Simulation summary

We ran GGA-PBEsol on Be3Na2S4 (space group P-6m2) (+2.4% biaxial strain in the (0001) plane) and found that its static dielectric constant is 7.0.

When Ga2AsBi (space group R3m) is calculated with SCAN, the volume is 27.0 Å³/atom.

When Mo2S3Te (space group P3m1) (-1.5% uniaxial strain along [0001]) is calculated with DFT-LDA, the energy relative to the unstrained cell is 0.939 meV/atom and the uniaxial stress, positive in tension is -1.018 GPa.

We ran GFN1-xTB (tight binding) on Ga4AlAs5 (space group I-4) and found that its shear modulus (Hill average) is 27.26 GPa, its Young's modulus (Hill average) is 69.44 GPa, its Poisson's ratio (Hill average) is 0.274, its Vickers hardness (empirical estimate) is 4.117 GPa, its longitudinal speed of sound in a polycrystal is 4.269 km/s and its transverse speed of sound in a polycrystal is 2.384 km/s.